Ga for Si in plane 1 (site 1, with 1 Ti and 4 Si as neighbours) at a contact of amorphous Ti0.50Si0.50 on Si, sample 23
functional: r2SCAN
dopant-induced volume change: -0.175 Å3
energy left over after taking out the dopant atom: -5e-05 eV
unrecovered volume change after removing the dopant (magnitude): 0.0062 Å3

substitutional As on Si site 3 (6 Ti and 2 Si neighbors) in layer 1 of the a-Ti$_{0.50}$Si$_{0.50}$/Si interface (sample 11)
functional: r2SCAN
dopant-induced volume change: 2.16 Å3
energy left over after taking out the dopant atom: 6e-05 eV
unrecovered volume change after removing the dopant (magnitude): 0.068 Å3

Si$_{0.5}$Ge$_{0.5}$/amorphous Ti$_{0.50}$(Si,Ge)0.50 interface (sample 6) with B in place of Si at site 1 of layer 3 (neighboring atoms: 2 Ge and 2 Si)
functional: r2SCAN
dopant-induced volume change: -12.8 Å3
energy left over after taking out the dopant atom: -6e-05 eV
unrecovered volume change after removing the dopant (magnitude): 0.049 Å3

P for Si in the film (site 1, with 6 Ti and 2 Si as neighbours) at a contact of amorphous Ti0.50Si0.50 on Si, sample 11
functional: r2SCAN
dopant-induced volume change: -1.96 Å3
energy left over after taking out the dopant atom: 4e-05 eV
unrecovered volume change after removing the dopant (magnitude): 0.15 Å3